Within r2SCAN, Nb incorporated on the Si sublattice (NbSi) in zincblende Ge$_{0.5}$Si$_{0.5}$ is found to have a Nb off-site displacement, q = 0 of 0.38 Å.